Calculated properties

## MgB2C3 (No. 15)
HSE results
computed minimum direct band gap: 1.57 eV

## Co2TiS4 (P-3m1)
r²SCAN results
D_calc: 3.76 g cm⁻³
signed distance to the hull of all other phases (positive above): 119 meV atom⁻¹
crystal binding energy relative to isolated atoms: 4.54 eV per atom
DOS(E_F): 0.47 per eV per atom